We ran DFT-LDA on (Ca, Sn)-codoped AlN in the rocksalt structure (25% and 25% of cation sites, respectively) (cell and ions relaxed to zero stress, single Al24Ca12Sn12N48 SQS cell) (remark: the same calculation in HSE06 missed its lab check) and found that its calculated band gap (counting any defect levels) is 2.1 eV.
We ran rev-vdW-DF2 on cyclo[CCHCHCHCH] adsorbed on Si-terminated IrSi(011) (axes b < a < c) precovered with 15.3 Si per nm² (cell cross-section 1.57 nm^2) (remark: this method missed its lab check on clean surfaces; the surface itself rearranges; an adsorbed state may be short-lived; the layer is metastable) and found that its formation energy (against CH4(g) and H2(g)) is 5.14 eV and its change in adsorption energy from the clean surface (positive if weaker) is -0.42 eV.
We ran r²SCAN on one impact of a neutral 15 eV Ar atom on unpassivated a-Al2O3 (incidence angle 0° from the normal, aiming point displaced 0.1 Å from the centre of the widest gap between the outermost atoms, closest approach of the incident line 0.60 Å to O 1.6 Å down and 1.78 Å to Al 1.7 Å down from the top, substrate temperature 0 K, at the moment of largest force on the projectile) (remark: not checked against measurements; one trajectory, not a mean; a learned potential made the glass) and found that its potential energy (relative to the slab at rest and the projectile far away) is 5.60 eV.
When the removal of one surface atom as GeCl3(g) on Cl-passivated Ge(111) slab, one Cl per top Ge atom, with 6.4 Cl per square nanometre adsorbed on it (1.25 nm^2 surface supercell) is calculated with r²SCAN+rVV10 (remark: not checked against measurements; a rebuilt layer, which a real surface needn't reach; an upper bound), the removal energy (at the easiest site found, with any ligands taken from the surface) is 2.27 eV.
We ran r²SCAN on undissociated screw dislocation with interstitial Li at its core, in gallium phosphide (GaP) (F-43m, #216) (Burgers vector 1/2⟨110⟩, line along ⟨110⟩, core structure: glide set, reconstructed with a double period, one defect per 15.4 Å of line) and found that its distance from Li to its nearest atom (at the core, charge -1) is 2.43 Å, its Löwdin charge of Li (at the core, charge -1) is 0.76 e, its distance of its best site from the core's centre (charge -1) is 1.2 Å and its excess Voronoi volume of its best site in the clean core (charge -1) is 4.7 %.
When the reaction Si-O + HCl → Si-Cl + H-O of one molecule with one Si-O bond in normal-density amorphous SiO2 generated by bond switching (scissile bond of 1.63 Å chosen to give a low-energy product, attacked Si center 4-fold coordinated by O, departing O 2-fold by Si with a bond angle of 130°) is calculated with r²SCAN+rVV10 (remark: barely checked against measurements; the glass is a bond-switching model; probably about 0.2 eV too low, to judge by coupled cluster on molecules), the transition-state energy (relative to the free gas and the empty glass) is 0.77 eV and the activation barrier (from the molecule's lowest state beside the bond) is 1.10 eV.
We ran r²SCAN on an interstitial Ti impurity in hydrogenated silicon carbonitride dielectric (amorphous SiCN:H, [H] = 39 at.%) (EF = E_CBM − Eg/2) (remark: not checked against measurements; the glass is a bond-switching model; no lower charge was tried) and found that its most stable charge state is 0.00 e.
When bulk GaN (P63mc) in which tin occupies 6.25% of the nitrogen positions (impurity density 2.7×10²¹ cm⁻³) (periodically repeated neutral dopants, lattice constants fixed at the undoped r2SCAN values, no SOC) is calculated with LAK on r²SCAN geometries (remark: not checked against measurements), the calculated mean energy of the majority-spin Sn p level in the gap (above the valence band edge) is 1.22 eV, the calculated bottom of the majority-spin Sn p level in the gap (above the valence band edge) is 0.62 eV, the calculated top of the majority-spin Sn p level in the gap (above the valence band edge) is 1.66 eV, the filling of the majority-spin Sn p level in the gap is 100 % and the share on Sn of the majority-spin Sn p level in the gap is 36 %.
When the F–Nb complex (F(O)–Nb(Hf)) in baddeleyite-type hafnium oxide (most stable configuration of each charge state) is calculated with HSE (remark: the pair may not be bound; not checked against measurements), the relaxation volume (charge +2, Fermi level at the valence band top) is -2.7 Å³, the relaxation volume (charge +2, Fermi level at the conduction band bottom) is -2.5 Å³, the slope of the formation energy with tensile biaxial strain in the (001) plane (charge +2, Fermi level at the valence band top) is 122 meV/% and the slope of the formation energy with tensile strain under uniaxial stress along [100] (charge +2, Fermi level at the valence band top) is 91 meV/%.
When WOCl4 adsorbed on Si-terminated tetragonal WSi2(112) precovered with 3.2 N(CH3)2 per nm² (cell cross-section 1.24 nm^2) is calculated with rev-vdW-DF2, the net Bader charge on the adsorbate is -1.62 e, the work function change on adsorption is 1.03 eV and the highest harmonic wavenumber of the adsorbate is 698 cm-1.
When the B–Na complex (B(Mg)–Na(Mg)) in magnesium oxide (MgO) (Fm-3m, #225) (most stable configuration of each charge state) is calculated with HSE (remark: the supercell may bias an open shell's anisotropy; not checked against measurements), the lowest principal value of the elastic dipole (positive if it expands the crystal) (charge -1, Fermi level at the valence band top) is 3.2 eV, the middle principal value of the elastic dipole (positive if it expands the crystal) (charge -1, Fermi level at the valence band top) is 5.2 eV and the highest principal value of the elastic dipole (positive if it expands the crystal) (charge -1, Fermi level at the valence band top) is 13.9 eV.
When gaseous Ti(CH2SiMe3)Cl3 (name: trichloro(trimethylsilylmethyl)titanium) is calculated with binary-encounter-Bethe (BEB) theory on G0W0 levels//ωB97X-D3(BJ) (remark: not checked against measurements), the peak total electron-impact ionization cross section is 29.5 Å² and the electron energy at the peak of the ionization cross section is 70 eV.
We ran r²SCAN on ZnO with 25% cation-site Ca doping in the layered-hexagonal (h-BN-type) phase, layers held planar (lattice-matched in plane to wurtzite (0001), biaxially strained by +1%, one SQS supercell (Zn36Ca12O48)) (remark: not checked against measurements) and found that its lattice constant a is 3.412 Å and its lattice constant c is 4.824 Å.
We ran one-shot HSE06 on r²SCAN+rVV10 orbitals and geometries on a free-standing (111) film of 5 cation layers cut from non-polar orthorhombic (Pbcn) Hf0.5Zr0.5O2 (indexed on a 4.9 × 5.7 × 5.2 Å cell, Hf and Zr in alternate planes, with 1 HF taken up on each face per 48 Å² cell) (remark: not checked against measurements; the bare film is only metastable; it may have no barrier to the lower form; only metastable) and found that its energy change from the bare film (per HF taken up, negative if favorable) is -2.347 eV.
We ran HSE06 + transition-state theory with a kT/h prefactor on trivalent Si center back-bonded to two Si atoms and one O atom near the Si(001)/HfSiO4 interface (0.7 Å into the Si from interface 1, the upper (001) face of Si against HfSiO4, total charge 0, reaction: Si-H + HCl → Si-Cl + H2) (remark: one path at one site in one model; not checked against measurements) and found that its log10 of the zero-point-corrected forward rate per second (at 125 °C) is 4.3 and its log10 of the zero-point-corrected forward rate per second (at 400 °C) is 8.1.
When polar orthorhombic (Pca21) Hf0.5Zr0.5O2 with Mg on 6.25% of the cation sites and compensating vacancies on 3.12% of the O sites (clamped to the polar phase's (001) plane at 0% biaxial strain, in its own lowest orientation, one quasi-random Hf15Zr15Mg2O62 cell) is calculated with HSE06 on r²SCAN+rVV10 geometries (remark: not checked against measurements), the highest filled level relative to the polar Pca21 film's (aligned at the anions) is 0.00 eV and the lowest empty level relative to the polar Pca21 film's (aligned at the anions) is 0.00 eV.